First-principles data

| Crystal | Space group | Method | Density [g/cm³] | Mean distance to the nearest neighbour [Å] | Lattice constant a [Å] | Lattice constant b [Å] | Lattice constant c [Å] | Β of the conventional cell [°] |
|---|---|---|---|---|---|---|---|---|
| Ba4CaSe3S2 | Cm | r2SCAN | 4.442 | 3.066 | 14.32 | 6.490 | 10.12 | 134.9 |